formula & space group & method & remark & result \\
\hline
rhombohedral Ag$_{4}$Te$_{3}$S$_{8}$ & R$\bar{3}$m, no. 166 & r2SCAN & - & calculated density 5.09 g cm⁻³ \\
Pt2GaSn & P-6m2 & r2SCAN & metallic, and in good metals electrons carry most of the heat & Pugh's ratio B/G 3.56; longitudinal acoustic velocity 4.01 km s⁻¹; speed of sound (transverse waves) 1.81 km s⁻¹; mean sound speed 2.04 km s⁻¹; Debye temperature (Θ$_{D}$) 229 K; minimum lattice thermal conductivity 0.60 W m⁻¹ K⁻¹ \\
monoclinic BaSeS$_{3}$ & P2$_{1}$/m, no. 11 & r2SCAN with spin–orbit coupling & - & r2SCAN gap with SOC 1.33 eV \\
monoclinic GaAu$_{6}$Mn & C2/m, no. 12 & r2SCAN & - & average QTAIM charge of Mn 1.09 e; average QTAIM charge of Au -0.31 e; average QTAIM charge of Ga 0.74 e \\
CsPu2Cl11 & Ibam & r2SCAN+U & - & formation energy relative to the convex hull 115 meV atom⁻¹; calculated density 3.12 g cm⁻³ \\
C3H10Cl2N2 & P21/c & r2SCAN+rVV10 shifted to the HSE06 gap & - & E$_{onset}$ (direct absorption, α = 1/μm) 6.54 eV; calculated absorption onset energy minus bandgap 0.10 eV; E$_{onset}$ (direct absorption, α = 10/μm) 6.65 eV; α$_{direct}$ at λ = 589 nm 0.00 per μm; ideal solar cell efficiency for a 0.5 μm thick absorber with direct absorption only 0.0 % \\
orthorhombic C$_{4}$H$_{10}$AuO$_{2}$PSe$_{2}$ & Iba2, no. 45 & r2SCAN+rVV10 & - & effective hole mass along the crystallographic c axis 0.21 mₑ; hole effective mass along [100] 3.2 mₑ \\
monoclinic LaTlSiS$_{4}$ & P2$_{1}$, no. 4 & r2SCAN+rVV10 & - & Bader volume averaged over Tl sites 30.5 Å^3; Bader volume averaged over La sites 20.9 Å^3; Bader volume averaged over Si sites 5.4 Å^3; Bader volume averaged over S sites 30.2 Å^3 \\